DFT results

## ZrCdSeO6 (P312, trigonal)
DFT (LDA) results
volume: 12.1 Å³/atom